We ran rev-vdW-DF2 on the Langmuir–Hinshelwood step Al(CH3CH(CH2)CH3)2* + TaI5* → Al(CH3CH(CH2)CH3)2I* + TaI4* on the Al-terminated Al3Ta(110) slab (remark: close to its periodic image, so may depend on the cell's size) and found that its Ta-I bond length in the transition state (breaking bond) is 3.44 angstrom, its transition-state Al–I distance for the bond being formed is 3.74 angstrom, its ν_imag of the transition state (magnitude, slab frozen) is 40 1/cm, its q_Bader(ads) at the TS is -2.50 e and its change in forward activation energy on including zero-point energy is 0.01 eV.